Relaxed structures from a DFT study of interstitial Li at the C core of the basal 90° Shockley partial in SiC (P63mc)

They can include metastable forms and reference structures, such as a clean host or a free molecule. Learned potentials proposed many of the starting structures, and made any amorphous part.

The defect in the dipole's cell (C448LiSi448, charge +1), relaxed in r2SCAN:
897
Lattice="19.5527 -20.1928 -1.5565 17.7566 20.1928 1.5522 0 0 12.3107" pbc="T T T"
Si 8.972 -2.401 -0.178
C 8.89 -5.504 -0.064
C 17.578 -17.965 -0.013
Si 19.367 -17.341 -0.008
C 19.454 -15.449 -0.009
Si 15.938 -14.795 -0.011
Si 21.241 -14.822 -0.01
C 15.97 -12.904 -0.011
C 21.283 -12.921 -0.012
Si 14.206 -12.275 -0.012
Si 19.511 -12.287 -0.011
Si 24.851 -12.307 -0.018
C 14.205 -10.401 -0.013
C 19.521 -10.395 -0.011
C 24.866 -10.398 -0.014
Si 12.43 -9.791 -0.014
Si 17.743 -9.766 -0.011
Si 23.083 -9.754 -0.012
Si 28.433 -9.758 -0.015
C 12.412 -7.916 -0.02
C 17.722 -7.873 -0.011
C 23.076 -7.845 -0.009
C 28.442 -7.831 -0.008
Si 8.883 -7.356 -0.036
Si 14.172 -7.284 -0.013
Si 19.491 -7.241 -0.01
Si 24.858 -7.197 -0.008
Si 30.234 -7.204 -0.016
C 14.131 -5.405 -0.01
C 19.438 -5.351 -0.008
C 24.83 -5.286 -0.003
C 30.261 -5.288 -0.02
Si 10.646 -4.892 -0.02
Si 5.404 -4.82 -0.02
Si 15.877 -4.75 -0.008
Si 21.203 -4.706 -0.009
Si 32.081 -4.688 -0.011
Si 26.619 -4.617 0.031
C 10.654 -3.057 -0.01
C 5.484 -2.932 -0.015
C 15.775 -2.857 -0.001
C 21.088 -2.811 -0.011
C 32.163 -2.783 -0.016
Si 13.992 -2.257 0.002
Si 3.782 -2.242 0.013
Si 19.27 -2.199 -0.006
Si 24.643 -2.115 0.012
Si 30.375 -2.107 -0.028
C 13.785 -0.366 0.023
C 19.059 -0.313 -0.003
C 36.01 -0.303 -0.005
C 26.564 -2.683 0.092
C 4.043 -0.347 0.075
Si 5.906 0.24 0.136
Si 11.994 0.23 0.07
Si 27.17 0.538 0.371
Si 9.407 0.203 1.212
C 8.068 -3.033 1.363
Si 25.08 0.535 1.404
C 8.971 2.095 1.415
C 20.23 -17.98 1.534
Si 22.036 -17.361 1.538
C 22.119 -15.466 1.53
C 16.806 -15.432 1.527
Si 18.583 -14.807 1.528
Si 23.917 -14.849 1.523
C 13.326 -12.882 1.528
C 18.623 -12.912 1.527
C 23.953 -12.939 1.522
Si 16.856 -12.281 1.527
Si 22.177 -12.294 1.526
C 11.549 -10.41 1.526
C 16.86 -10.398 1.527
C 22.191 -10.394 1.527
C 27.54 -10.408 1.523
Si 9.773 -9.809 1.523
Si 15.085 -9.777 1.526
Si 20.408 -9.761 1.528
Si 25.76 -9.752 1.525
C 9.765 -7.943 1.51
C 15.064 -7.893 1.525
C 20.392 -7.862 1.529
C 25.762 -7.832 1.53
Si 11.53 -7.328 1.525
Si 16.826 -7.258 1.528
Si 22.168 -7.225 1.529
Si 27.549 -7.186 1.535
C 6.255 -5.459 1.516
C 11.51 -5.464 1.528
C 16.774 -5.371 1.53
C 22.12 -5.331 1.531
C 27.557 -5.267 1.547
Si 8.027 -4.884 1.457
Si 13.244 -4.79 1.528
Si 18.529 -4.727 1.531
Si 23.893 -4.675 1.534
Si 29.385 -4.655 1.533
C 2.885 -2.873 1.543
C 13.169 -2.896 1.54
C 18.414 -2.833 1.533
C 23.777 -2.781 1.536
C 29.455 -2.758 1.533
Si 6.367 -2.364 1.527
Si 11.399 -2.315 1.525
Si 16.614 -2.218 1.54
Si 21.941 -2.175 1.532
Si 33.116 -2.173 1.528
C 21.694 -0.293 1.53
C 33.36 -0.28 1.501
Si 19.898 0.328 1.54
Si 35.159 0.337 1.525
Si 29.926 0.395 1.524
C 19.727 2.22 1.541
Si 5.176 2.798 1.548
Si 10.754 2.763 1.525
Si 16.162 2.823 1.546
Si 21.472 2.865 1.539
Si 31.857 2.895 1.544
C 5.248 4.697 1.537
C 10.689 4.662 1.533
C 16.07 4.713 1.542
C 21.397 4.75 1.545
C 31.921 4.781 1.543
Si 7.053 5.311 1.512
Si 12.473 5.321 1.541
Si 17.842 5.357 1.542
Si 28.426 5.458 1.548
C 7.077 7.23 1.528
C 12.444 7.228 1.541
C 17.799 7.251 1.543
C 23.119 7.283 1.547
C 28.426 7.323 1.542
Si 10.656 7.859 1.539
Si 16.015 7.872 1.543
Si 21.342 7.887 1.544
Si 26.651 7.915 1.548
C 10.658 9.774 1.542
C 16.007 9.765 1.544
C 21.328 9.765 1.542
C 26.644 9.777 1.538
Si 14.23 10.404 1.544
Si 19.558 10.395 1.543
Si 24.867 10.382 1.54
C 14.251 12.309 1.547
C 19.571 12.286 1.545
C 24.866 12.251 1.535
Si 16.04 12.93 1.547
Si 21.345 12.896 1.542
C 16.095 14.824 1.549
C 21.386 14.779 1.543
Si 17.89 15.449 1.55
Si 27.661 -2.092 1.608
C 11.157 -0.42 1.589
C 1.34 -0.317 1.553
C 16.394 -0.331 1.556
Si 3.142 0.302 1.572
Si 14.577 0.284 1.581
C 3.351 2.193 1.553
C 14.388 2.178 1.551
C 30.083 2.289 1.558
C 24.911 2.387 1.551
Si 26.663 2.992 1.602
C 26.665 4.847 1.573
Si 23.148 5.404 1.551
C 18.003 17.346 1.556
Si 16.254 17.994 1.553
C 28.156 -0.239 1.738
C 6.739 -0.527 1.758
C 8.27 -0.531 2.467
Si 8.806 -2.364 2.903
Si 8.883 -7.345 3.044
C 8.879 -5.483 3.018
Si 10.618 -4.836 3.048
Si 24.684 -2.119 3.044
C 24.411 -0.237 3.001
C 30.819 -0.248 3.015
Si 22.557 0.36 3.049
Si 7.938 2.722 2.975
C 7.955 4.642 3.028
C 17.574 -17.964 3.066
Si 19.363 -17.34 3.07
C 19.452 -15.448 3.068
Si 15.949 -14.781 3.067
Si 21.238 -14.821 3.067
C 15.977 -12.897 3.067
C 21.282 -12.92 3.065
Si 14.208 -12.277 3.068
Si 19.51 -12.287 3.067
Si 24.853 -12.31 3.059
C 14.207 -10.404 3.066
C 19.52 -10.396 3.067
C 24.867 -10.399 3.064
Si 12.432 -9.796 3.064
Si 17.742 -9.767 3.067
Si 23.084 -9.755 3.066
Si 28.433 -9.757 3.065
C 12.419 -7.927 3.058
C 17.72 -7.874 3.067
C 23.077 -7.845 3.068
C 28.442 -7.83 3.074
Si 14.175 -7.286 3.062
Si 19.49 -7.242 3.068
Si 24.859 -7.198 3.068
Si 30.235 -7.204 3.076
C 14.134 -5.407 3.062
C 19.436 -5.352 3.07
C 24.832 -5.289 3.069
C 30.262 -5.288 3.084
Si 5.406 -4.822 3.065
Si 15.877 -4.748 3.069
Si 21.201 -4.708 3.07
Si 32.087 -4.696 3.075
Si 26.622 -4.62 3.076
C 5.493 -2.943 3.073
C 10.574 -2.937 3.054
C 15.773 -2.854 3.076
C 21.081 -2.816 3.07
C 32.182 -2.802 3.079
C 26.572 -2.688 3.079
Si 3.78 -2.251 3.081
Si 13.985 -2.25 3.083
Si 19.267 -2.2 3.073
Si 30.412 -2.11 3.07
C 3.969 -0.351 3.111
C 13.703 -0.366 3.137
C 19.048 -0.315 3.071
C 35.999 -0.302 3.076
Si 5.758 0.238 3.147
Si 0.499 0.321 3.095
Si 17.252 0.311 3.084
Si 32.562 0.361 3.053
C 6.068 2.129 3.069
C 11.666 2.119 3.086
C 17.074 2.204 3.081
C 22.355 2.247 3.081
C 32.71 2.256 3.077
C 27.527 2.378 3.148
Si 13.46 2.785 3.089
Si 18.83 2.844 3.078
Si 24.072 2.93 3.101
Si 34.483 2.871 3.077
Si 29.277 3 3.093
C 13.379 4.682 3.08
C 18.743 4.73 3.08
C 24.031 4.802 3.101
C 29.3 4.852 3.083
Si 9.758 5.284 3.066
Si 15.162 5.338 3.082
Si 20.503 5.374 3.082
Si 25.783 5.445 3.107
Si 31.07 5.437 3.082
C 9.758 7.21 3.076
C 15.123 7.239 3.082
C 20.463 7.263 3.082
C 25.77 7.312 3.091
Si 7.977 7.866 3.071
Si 13.335 7.864 3.082
Si 18.685 7.879 3.082
Si 23.994 7.903 3.086
Si 29.31 7.918 3.082
C 13.332 9.768 3.083
C 18.672 9.765 3.082
C 23.983 9.77 3.079
Si 11.554 10.422 3.082
Si 16.899 10.4 3.083
Si 22.211 10.389 3.081
C 11.568 12.344 3.085
C 16.918 12.297 3.085
C 22.216 12.27 3.08
Si 18.698 12.917 3.084
Si 23.989 12.864 3.074
Si 13.366 12.953 3.084
C 18.752 14.807 3.087
C 13.411 14.852 3.086
Si 20.535 15.425 3.085
Si 15.221 15.468 3.088
C 15.328 17.366 3.089
Si 18.907 17.978 3.096
Si 11.83 0.219 3.182
Si 27.876 0.565 3.443
Si 8.329 0.211 4.276
C 8.052 -3.015 4.489
Si 29.969 0.541 4.473
C 8.796 2.077 4.505
C 20.229 -17.978 4.607
Si 22.032 -17.358 4.61
C 22.118 -15.464 4.604
C 16.804 -15.434 4.606
Si 18.582 -14.809 4.607
Si 23.915 -14.847 4.597
C 13.323 -12.889 4.607
C 18.623 -12.913 4.606
C 23.953 -12.938 4.598
Si 16.856 -12.281 4.607
Si 22.176 -12.294 4.603
C 11.55 -10.41 4.603
C 16.86 -10.397 4.606
C 22.191 -10.394 4.605
C 27.539 -10.409 4.6
Si 9.774 -9.81 4.598
Si 15.085 -9.775 4.605
Si 20.409 -9.76 4.605
Si 25.76 -9.752 4.603
C 9.766 -7.945 4.584
C 15.063 -7.891 4.603
C 20.394 -7.86 4.607
C 25.761 -7.83 4.608
Si 11.529 -7.326 4.588
Si 16.825 -7.257 4.606
Si 22.171 -7.222 4.607
Si 27.544 -7.177 4.613
C 6.255 -5.465 4.597
C 11.509 -5.459 4.58
C 16.773 -5.371 4.608
C 22.126 -5.325 4.608
C 27.535 -5.244 4.626
Si 8.017 -4.878 4.553
Si 13.251 -4.802 4.601
Si 18.528 -4.727 4.609
Si 23.904 -4.668 4.607
Si 29.339 -4.603 4.609
C 2.89 -2.866 4.622
C 13.185 -2.92 4.61
C 18.413 -2.834 4.612
C 23.81 -2.766 4.599
C 29.337 -2.63 4.606
Si 11.421 -2.372 4.621
Si 6.372 -2.304 4.608
Si 16.616 -2.219 4.615
Si 21.952 -2.173 4.602
Si 33.126 -2.173 4.61
C 1.358 -0.317 4.642
C 16.409 -0.332 4.622
C 21.695 -0.293 4.579
C 33.36 -0.282 4.607
Si 14.604 0.287 4.636
Si 19.896 0.328 4.6
Si 35.156 0.338 4.618
Si 25.12 0.387 4.6
C 3.367 2.188 4.636
C 14.404 2.18 4.62
C 19.722 2.22 4.616
C 24.958 2.285 4.632
C 30.141 2.391 4.622
Si 10.685 2.689 4.59
Si 5.197 2.784 4.628
Si 16.169 2.826 4.619
Si 21.465 2.865 4.617
Si 31.891 2.937 4.618
C 10.656 4.62 4.61
C 5.255 4.687 4.617
C 16.074 4.714 4.619
C 21.394 4.751 4.621
C 26.663 4.834 4.649
C 31.94 4.81 4.619
Si 7.061 5.296 4.589
Si 12.456 5.3 4.615
Si 17.844 5.358 4.619
Si 23.142 5.417 4.627
Si 28.426 5.448 4.631
C 7.08 7.221 4.606
C 12.436 7.217 4.618
C 17.8 7.252 4.62
C 23.115 7.291 4.624
C 28.426 7.316 4.623
Si 10.654 7.859 4.614
Si 16.016 7.872 4.62
Si 21.34 7.89 4.622
Si 26.652 7.914 4.626
C 10.658 9.774 4.619
C 16.007 9.766 4.621
C 21.327 9.767 4.62
C 26.644 9.775 4.616
Si 14.231 10.407 4.621
Si 19.557 10.396 4.621
Si 24.868 10.382 4.617
C 14.251 12.312 4.623
C 19.57 12.286 4.622
C 24.867 12.254 4.612
Si 16.04 12.931 4.624
Si 21.345 12.895 4.62
C 16.094 14.825 4.626
C 21.386 14.778 4.622
Si 17.889 15.45 4.627
C 18.002 17.349 4.634
Si 16.25 17.995 4.631
Si 27.38 -2.063 4.674
C 6.593 -0.405 4.688
Si 3.174 0.298 4.668
Si 26.669 2.973 4.676
C 11.033 -0.539 4.83
C 26.894 -0.232 4.799
C 9.489 -0.576 5.47
Si 8.972 -2.414 5.958
C 17.578 -17.965 6.142
Si 19.367 -17.341 6.147
C 19.454 -15.449 6.146
Si 15.938 -14.795 6.145
Si 21.241 -14.822 6.145
C 15.97 -12.904 6.144
C 21.283 -12.921 6.143
Si 14.206 -12.275 6.144
Si 19.511 -12.287 6.144
Si 24.85 -12.307 6.136
C 14.205 -10.401 6.143
C 19.521 -10.395 6.144
C 24.865 -10.398 6.142
Si 12.43 -9.792 6.141
Si 17.743 -9.766 6.144
Si 23.083 -9.754 6.144
Si 28.433 -9.758 6.14
C 12.412 -7.916 6.136
C 17.722 -7.873 6.144
C 23.076 -7.845 6.146
C 28.442 -7.831 6.147
Si 8.883 -7.356 6.12
Si 14.172 -7.285 6.142
Si 19.491 -7.241 6.145
Si 24.858 -7.197 6.147
Si 30.234 -7.204 6.139
C 8.889 -5.504 6.091
C 14.131 -5.406 6.145
C 19.438 -5.351 6.147
C 30.26 -5.288 6.135
Si 10.646 -4.894 6.134
Si 5.406 -4.815 6.134
Si 15.877 -4.751 6.147
Si 21.203 -4.706 6.146
Si 32.081 -4.688 6.144
C 10.655 -3.059 6.142
C 5.49 -2.925 6.138
C 21.088 -2.811 6.144
C 32.163 -2.783 6.139
Si 19.27 -2.199 6.148
Si 30.374 -2.107 6.127
C 24.234 -0.261 6.103
C 30.642 -0.215 6.08
Si 22.492 0.351 6.129
Si 32.495 0.372 6.125
C 11.7 2.123 6.129
Si 7.947 2.724 6.089
Si 13.479 2.799 6.146
C 7.96 4.643 6.129
Si 9.758 5.292 6.139
Si 7.977 7.868 6.146
C 24.83 -5.286 6.152
Si 26.619 -4.617 6.187
C 15.776 -2.858 6.154
C 26.564 -2.684 6.247
Si 13.994 -2.258 6.155
Si 3.787 -2.24 6.166
Si 24.643 -2.115 6.167
C 13.79 -0.367 6.179
C 4.053 -0.346 6.228
C 19.059 -0.313 6.151
C 36.01 -0.303 6.15
Si 12.002 0.229 6.217
Si 0.495 0.323 6.168
Si 17.25 0.311 6.162
C 6.098 2.14 6.187
C 17.07 2.203 6.162
C 22.346 2.246 6.151
C 32.698 2.257 6.156
C 27.515 2.355 6.227
Si 18.829 2.841 6.158
Si 24.067 2.934 6.154
Si 29.268 2.948 6.176
Si 34.479 2.868 6.159
C 13.385 4.69 6.155
C 18.742 4.729 6.159
C 24.028 4.803 6.159
C 29.293 4.821 6.169
Si 15.166 5.342 6.155
Si 20.503 5.373 6.16
Si 25.783 5.443 6.181
Si 31.063 5.425 6.16
C 9.759 7.213 6.152
C 15.125 7.241 6.158
C 20.463 7.262 6.161
C 25.769 7.31 6.167
Si 13.337 7.864 6.155
Si 18.685 7.879 6.16
Si 23.994 7.902 6.163
Si 29.31 7.919 6.159
C 13.334 9.766 6.158
C 18.672 9.765 6.16
C 23.983 9.77 6.157
Si 11.556 10.417 6.159
Si 16.899 10.4 6.16
Si 22.211 10.388 6.159
C 11.574 12.332 6.163
C 16.918 12.298 6.162
C 22.216 12.269 6.158
Si 13.369 12.95 6.164
Si 18.699 12.918 6.162
Si 23.989 12.861 6.153
C 13.417 14.848 6.168
C 18.752 14.809 6.164
Si 20.537 15.428 6.163
Si 15.224 15.467 6.167
C 15.334 17.364 6.17
Si 18.91 17.979 6.176
Si 5.924 0.244 6.274
Si 27.17 0.538 6.526
Si 9.382 0.146 7.257
C 8.073 -3.025 7.517
Si 8.028 -4.881 7.612
Si 25.08 0.535 7.559
C 8.982 2.082 7.564
Si 10.777 2.791 7.627
C 20.23 -17.98 7.689
Si 22.034 -17.361 7.692
C 22.119 -15.466 7.685
C 16.806 -15.432 7.683
Si 18.583 -14.807 7.683
Si 23.915 -14.848 7.678
C 13.326 -12.882 7.683
C 18.623 -12.912 7.683
C 23.953 -12.939 7.678
Si 16.856 -12.281 7.682
Si 22.176 -12.294 7.681
C 11.549 -10.41 7.681
C 16.86 -10.397 7.682
C 22.191 -10.394 7.683
C 27.54 -10.408 7.679
Si 9.773 -9.809 7.679
Si 15.085 -9.777 7.682
Si 20.408 -9.761 7.683
Si 25.76 -9.752 7.681
C 9.765 -7.942 7.666
C 15.064 -7.893 7.68
C 20.392 -7.862 7.684
C 25.762 -7.832 7.685
Si 11.53 -7.329 7.68
Si 16.826 -7.258 7.683
Si 22.168 -7.225 7.685
Si 27.549 -7.186 7.69
C 6.256 -5.456 7.67
C 11.51 -5.465 7.683
C 16.774 -5.372 7.685
C 22.12 -5.331 7.686
C 27.557 -5.267 7.702
Si 13.244 -4.792 7.682
Si 18.53 -4.727 7.686
Si 23.893 -4.675 7.689
Si 29.384 -4.655 7.688
C 2.886 -2.872 7.696
C 13.169 -2.896 7.694
C 18.416 -2.833 7.688
C 23.777 -2.781 7.691
C 29.455 -2.758 7.689
Si 6.371 -2.359 7.681
Si 11.398 -2.32 7.678
Si 16.617 -2.22 7.694
Si 21.941 -2.175 7.688
Si 33.116 -2.173 7.683
C 11.152 -0.413 7.742
C 1.342 -0.317 7.706
C 16.4 -0.332 7.71
C 21.694 -0.293 7.685
C 33.36 -0.28 7.656
Si 3.144 0.302 7.721
Si 14.591 0.285 7.725
Si 19.898 0.328 7.694
Si 35.159 0.337 7.68
Si 29.926 0.395 7.68
C 3.349 2.194 7.706
C 14.383 2.176 7.704
C 19.726 2.22 7.696
C 30.083 2.289 7.714
C 24.911 2.387 7.707
Si 5.169 2.8 7.696
Si 16.161 2.824 7.7
Si 21.472 2.865 7.695
Si 31.857 2.895 7.7
C 5.247 4.698 7.692
C 10.691 4.67 7.683
C 16.069 4.713 7.697
C 21.397 4.75 7.7
C 26.665 4.847 7.729
C 31.921 4.781 7.699
Si 7.05 5.315 7.661
Si 12.478 5.326 7.692
Si 17.842 5.356 7.697
Si 23.148 5.404 7.706
Si 28.426 5.458 7.703
C 7.077 7.231 7.683
C 12.445 7.23 7.696
C 17.798 7.251 7.698
C 23.119 7.283 7.702
C 28.426 7.323 7.698
Si 10.656 7.859 7.692
Si 16.015 7.872 7.698
Si 21.342 7.887 7.7
Si 26.651 7.915 7.703
C 10.658 9.773 7.697
C 16.007 9.765 7.699
C 21.328 9.765 7.698
C 26.644 9.777 7.693
Si 14.23 10.405 7.699
Si 19.558 10.396 7.699
Si 24.867 10.381 7.695
C 14.251 12.309 7.702
C 19.571 12.287 7.7
C 24.866 12.25 7.69
Si 16.04 12.93 7.702
Si 21.346 12.897 7.697
C 16.095 14.824 7.705
C 21.388 14.78 7.698
Si 17.89 15.449 7.705
C 18.003 17.346 7.711
Si 16.254 17.995 7.708
Si 27.661 -2.092 7.763
Si 26.663 2.992 7.757
C 6.748 -0.517 7.917
C 28.156 -0.239 7.893
C 8.291 -0.519 8.632
Si 8.809 -2.364 9.062
Si 7.89 2.746 9.138
C 17.574 -17.964 9.222
Si 19.363 -17.34 9.226
C 19.452 -15.448 9.223
Si 15.949 -14.781 9.223
Si 21.238 -14.821 9.223
C 15.977 -12.897 9.223
C 21.282 -12.92 9.22
Si 14.208 -12.277 9.223
Si 19.51 -12.287 9.222
Si 24.852 -12.308 9.215
C 14.207 -10.404 9.222
C 19.52 -10.396 9.222
C 24.867 -10.399 9.22
Si 12.432 -9.796 9.219
Si 17.742 -9.767 9.222
Si 23.084 -9.755 9.221
Si 28.432 -9.757 9.22
C 12.419 -7.926 9.214
C 17.721 -7.874 9.223
C 23.077 -7.845 9.223
C 28.442 -7.83 9.23
Si 8.882 -7.343 9.2
Si 14.175 -7.286 9.218
Si 19.49 -7.242 9.223
Si 24.859 -7.198 9.224
Si 30.235 -7.204 9.231
C 8.878 -5.479 9.175
C 14.135 -5.406 9.218
C 19.436 -5.352 9.225
C 24.832 -5.289 9.225
C 30.262 -5.288 9.24
Si 5.406 -4.823 9.218
Si 10.619 -4.837 9.204
Si 15.879 -4.751 9.225
Si 21.201 -4.708 9.225
Si 32.087 -4.696 9.23
Si 26.622 -4.62 9.231
C 5.492 -2.942 9.225
C 10.575 -2.936 9.209
C 15.777 -2.857 9.231
C 21.082 -2.816 9.225
C 32.182 -2.802 9.234
C 26.572 -2.688 9.234
Si 3.779 -2.251 9.235
Si 13.992 -2.265 9.238
Si 19.267 -2.2 9.228
Si 24.684 -2.119 9.2
Si 30.412 -2.111 9.226
C 19.049 -0.315 9.227
C 35.999 -0.302 9.231
C 24.411 -0.237 9.156
C 30.819 -0.248 9.17
Si 0.5 0.321 9.249
Si 17.255 0.311 9.239
Si 22.556 0.36 9.204
Si 32.562 0.361 9.208
Li 9.819 1.183 9.21
C 6.053 2.132 9.226
C 11.656 2.113 9.246
C 17.072 2.204 9.236
C 22.355 2.247 9.236
C 32.71 2.256 9.232
Si 13.464 2.787 9.244
Si 18.83 2.844 9.233
Si 34.484 2.871 9.232
Si 29.277 3 9.248
C 7.951 4.647 9.183
C 13.377 4.681 9.236
C 18.742 4.73 9.236
C 29.3 4.852 9.238
Si 9.759 5.286 9.219
Si 15.163 5.338 9.237
Si 20.503 5.374 9.237
Si 31.07 5.437 9.237
C 9.758 7.208 9.231
C 15.122 7.239 9.237
C 20.463 7.262 9.238
C 25.77 7.312 9.246
Si 7.977 7.867 9.226
Si 13.336 7.866 9.237
Si 18.685 7.879 9.237
Si 23.994 7.903 9.241
Si 29.31 7.918 9.237
C 13.332 9.769 9.238
C 18.672 9.765 9.237
C 23.983 9.77 9.235
Si 11.554 10.422 9.237
Si 16.899 10.4 9.238
Si 22.211 10.389 9.236
C 11.568 12.344 9.241
C 16.918 12.298 9.24
C 22.216 12.271 9.235
Si 18.699 12.917 9.24
Si 23.99 12.866 9.228
Si 13.366 12.953 9.24
C 18.752 14.808 9.242
C 13.411 14.852 9.241
Si 20.536 15.425 9.24
Si 15.221 15.468 9.243
C 15.327 17.366 9.244
Si 18.907 17.978 9.25
C 3.965 -0.351 9.264
C 13.733 -0.376 9.289
Si 5.748 0.239 9.295
Si 11.911 0.181 9.331
C 27.527 2.378 9.304
Si 24.072 2.93 9.256
C 24.031 4.801 9.256
Si 25.783 5.445 9.262
Si 27.876 0.565 9.599
Si 8.26 0.168 10.526
Si 29.97 0.541 10.628
C 9.766 -7.945 10.739
Si 11.529 -7.326 10.744
C 11.508 -5.458 10.736
Si 8.019 -4.872 10.711
C 8.054 -3.005 10.652
C 21.695 -0.293 10.735
C 8.78 2.074 10.663
Si 7.057 5.302 10.75
C 20.228 -17.978 10.764
Si 22.031 -17.358 10.769
C 22.118 -15.464 10.76
C 16.804 -15.434 10.762
Si 18.582 -14.809 10.763
Si 23.915 -14.846 10.755
C 13.323 -12.888 10.762
C 18.623 -12.913 10.762
C 23.953 -12.938 10.754
Si 16.856 -12.281 10.762
Si 22.176 -12.294 10.759
C 11.55 -10.41 10.758
C 16.86 -10.397 10.762
C 22.191 -10.394 10.76
C 27.539 -10.409 10.756
Si 9.773 -9.81 10.753
Si 15.085 -9.775 10.76
Si 20.409 -9.76 10.761
Si 25.76 -9.751 10.759
C 15.063 -7.89 10.759
C 20.394 -7.86 10.762
C 25.761 -7.83 10.763
Si 16.825 -7.258 10.761
Si 22.171 -7.222 10.762
Si 27.544 -7.177 10.769
C 6.256 -5.462 10.752
C 16.773 -5.372 10.764
C 22.126 -5.325 10.764
C 27.535 -5.243 10.781
Si 13.25 -4.801 10.758
Si 18.529 -4.728 10.765
Si 23.904 -4.668 10.762
Si 29.339 -4.603 10.765
C 2.889 -2.866 10.777
C 13.182 -2.916 10.766
C 18.414 -2.834 10.767
C 23.81 -2.766 10.754
C 29.337 -2.63 10.761
Si 11.414 -2.37 10.78
Si 6.361 -2.321 10.766
Si 16.618 -2.22 10.772
Si 21.952 -2.173 10.758
Si 33.127 -2.174 10.765
Si 27.38 -2.063 10.829
C 6.548 -0.42 10.85
C 1.357 -0.318 10.797
C 16.412 -0.332 10.778
C 33.36 -0.282 10.763
Si 3.171 0.297 10.824
Si 14.613 0.287 10.802
Si 19.896 0.328 10.756
Si 35.157 0.338 10.773
Si 25.12 0.387 10.755
C 3.363 2.188 10.792
C 14.399 2.179 10.777
C 19.721 2.22 10.771
C 24.958 2.285 10.788
C 30.141 2.391 10.777
Si 10.725 2.737 10.804
Si 5.188 2.786 10.79
Si 16.168 2.827 10.775
Si 21.465 2.865 10.772
Si 31.891 2.937 10.773
Si 26.669 2.973 10.831
C 10.659 4.635 10.77
C 5.254 4.688 10.773
C 16.074 4.714 10.775
C 21.394 4.751 10.776
C 26.663 4.834 10.804
C 31.94 4.81 10.774
Si 12.464 5.309 10.774
Si 17.844 5.358 10.775
Si 23.142 5.417 10.782
Si 28.426 5.448 10.787
C 7.08 7.224 10.761
C 12.438 7.22 10.773
C 17.8 7.252 10.776
C 23.115 7.291 10.779
C 28.426 7.317 10.778
Si 10.653 7.859 10.771
Si 16.016 7.872 10.775
Si 21.34 7.89 10.777
Si 26.651 7.914 10.782
C 10.658 9.773 10.774
C 16.007 9.766 10.776
C 21.327 9.767 10.775
C 26.643 9.775 10.771
Si 14.231 10.407 10.776
Si 19.557 10.396 10.776
Si 24.868 10.383 10.772
C 14.251 12.312 10.779
C 19.57 12.286 10.778
C 24.867 12.255 10.767
Si 16.04 12.931 10.779
Si 21.345 12.896 10.775
C 16.095 14.825 10.781
C 21.387 14.778 10.777
Si 17.89 15.451 10.782
C 18.002 17.349 10.788
Si 16.251 17.995 10.785
C 11.023 -0.529 10.983
C 26.894 -0.232 10.954
C 9.471 -0.562 11.686
C 30.642 -0.215 12.235
C 24.234 -0.261 12.259
Si 0.495 0.323 12.324
Si 17.249 0.311 12.321
Si 22.492 0.351 12.284
Si 32.495 0.372 12.28
C 6.096 2.137 12.341
C 11.701 2.127 12.311
C 17.07 2.203 12.317
C 22.346 2.246 12.307
C 32.698 2.257 12.311
Si 7.945 2.727 12.259
Si 13.481 2.8 12.314
Si 18.829 2.841 12.313
Si 24.067 2.934 12.31
Si 29.268 2.948 12.331
Si 34.48 2.868 12.314
C 7.958 4.644 12.282
C 13.386 4.691 12.312
C 18.742 4.729 12.314
C 24.028 4.803 12.314
C 29.293 4.821 12.324
Si 9.757 5.294 12.309
Si 15.167 5.342 12.313
Si 20.503 5.373 12.316
Si 25.783 5.443 12.336
Si 31.063 5.425 12.315
C 9.758 7.214 12.309
C 15.125 7.241 12.314
C 20.463 7.262 12.316
C 25.769 7.31 12.322
Si 7.976 7.868 12.304
Si 13.337 7.864 12.313
Si 18.684 7.879 12.315
Si 23.994 7.903 12.318
Si 29.31 7.92 12.315
C 13.334 9.767 12.314
C 18.672 9.765 12.315
C 23.983 9.77 12.312
Si 11.556 10.417 12.315
Si 16.899 10.4 12.316
Si 22.211 10.389 12.314
C 11.574 12.332 12.318
C 16.918 12.298 12.318
C 22.216 12.269 12.313
Si 13.369 12.95 12.32
Si 18.699 12.918 12.317
Si 23.99 12.863 12.308
C 13.417 14.848 12.323
C 18.752 14.809 12.32
Si 20.536 15.427 12.319
Si 15.224 15.467 12.322
C 15.334 17.364 12.325
Si 18.909 17.979 12.33
C 27.515 2.355 12.383
